Simulation summary

c-Si, complex formed by substitutional C and a Fe interstitial defect (C$_\text{Si}$–Fe$_\text{i}$), total magnetization (μB): 3 for q = +1, 2 for q = 0, metastable minimum for q = +1 by DFT-r2SCAN (remark: the pair isn't bound at some charges; such values missed their lab check) -> emission width at 0 K (electron capture at charge +1) 0.12 eV
NbSi$_{2}$ (P6$_{2}$22, no. 180), vacancy-mediated Hf diffusion, Nb sublattice, paired with V_Nb, rich limits at the elemental references or the onset of spontaneous vacancy formation, other compounds not considered by RPBE on r²SCAN geometries (remark: the same calculation in r2SCAN missed its lab check; an upper bound; diffusion in real samples may be far faster) -> activation energy of diffusion with equilibrium vacancies (Nb-rich) 8.14 eV, activation energy of diffusion with equilibrium vacancies (Si-rich) 6.56 eV
rutile tin dioxide (P4₂/mnm), rhenium atom occupying a tin lattice site, most favourable atomic arrangement for each defect charge by DD-r²SCAN (remark: the supercell may bias an open shell's anisotropy; not checked against measurements) -> lowest principal value of the elastic dipole (positive if it expands the crystal) (charge 0) -2.5 eV, middle principal value of the elastic dipole (positive if it expands the crystal) (charge 0) -2.3 eV, highest principal value of the elastic dipole (positive if it expands the crystal) (charge 0) -1.5 eV
pristine Mo(110), band of the antisymmetric Ru-C stretch of CH2 bonded to C and Ru (2 modes per cell) at the reacting site after the step Ru(dmbd)(CO)3 → Ru(dmbd)(CO)2* + CO* (dmbd = 2,3-dimethylbutadiene), in-plane cell area of 1.1 nm² by r²SCAN+rVV10 (remark: the product may have lower forms) -> mean length of the stretching bonds 2.224 Å, Cartesian force constant between the bond's two atoms (along the bond) 3.7 eV/Å², share of the named motion in the band 20 %
the gas-phase ligand exchange TaH3Cp2 + SiH2Cl2 → TaH2Cp2Cl + SiH3Cl by ωB97X-D3(BJ) -> Ta-H distance (reacting bond in the first reactant) 1.77 Å, Ta-H Mayer bond order (reacting bond in the first reactant) 0.92, Hirshfeld charge on the Ta in the first reactant 0.25 e, Si-Cl distance (reacting bond in the second reactant) 2.04 Å, Si-Cl Mayer bond order (reacting bond in the second reactant) 1.18, Hirshfeld charge on the Si in the second reactant 0.35 e
α-Al$_{2}$O$_{3}$ (R-3c, no. 167), complex formed by Al-site Ca and O-site Cl (Ca$_\text{Al}$–Cl$_\text{O}$), charge +1, spin 1/2, about C1 symmetry, nucleus: Ca with 7 O at 2.09 to 2.86 Å and 1 Cl at 2.51 Å, part of the defect, 4.0 Å from the atom with the most spin by DFT-HSE06 (remark: the isotropic part lacks core polarization) -> principal ⁴³Ca hyperfine value (smallest in size) -9.10 MHz, principal ⁴³Ca hyperfine value (middle in size) -9.12 MHz, principal ⁴³Ca hyperfine value (largest in size) -20.3 MHz
the reaction Rh(CH2CHCH2)(CO)2* → Rh(CH2CHCH2)(CO)* + CO* on Rh(211) precovered with 1.9 CH2CHCH2 per nm², 1.07 nm² cell by optB88-vdW//rev-vdW-DF2 (remark: the same calculation in rev-vdW-DF2 missed its lab check on clean surfaces' barriers; the layer rearranges into a higher form than its reference, and a lower one may exist) -> activation barrier from the adsorbed reactant 0.25 eV, energy of the transition state relative to the gas-phase reactant -3.26 eV, energy of the transition state less that on the clean surface, both relative to the gas 0.85 eV
AlRu (Pm-3m, no. 221), rearranged defect that started as N on the Al site by r²SCAN + defect scattering theory (remark: not checked against measurements; a host atom left its site as it relaxed) -> residual resistivity in the dilute limit 15.7 μΩ cm per at.%